First-principles data

triclinic C<sub>20</sub>H<sub>13</sub>Br<sub>2</sub>N (No. 2)
functional: HSE06+D3
volume per atom: 12.0 Å3/atom

trigonal BiTeF (No. 156)
functional: LDA
remark: doubtful
electron effective mass m*: 0.21 m_e